Simulation summary

[r2SCAN on HSE06 geometries] zinc-blende GaAs (space group F-43m), As on Ga's site next to Ga on As's site, charge +1, spin 1/2, about Cs symmetry, nucleus: As with 4 Ga at 2.45 to 2.46 Å, 3.97 Å from the atom with the most spin, mean of 2 alike (remark: probably depends on the cell's size; sensitive to the k-mesh; the isotropic part lacks core polarization; in a test radical the isotropic part was over 25% off the all-electron value): isotropic hyperfine coupling to arsenic-75 = 9.19 MHz, ⁷⁵As anisotropic hyperfine constant b (A∥ = a + 2b) = 8.83 MHz